At the DFT (LDA) level, hcp Sc (P63/mmc) shows a net spin moment of 0.00 μ_B/atom.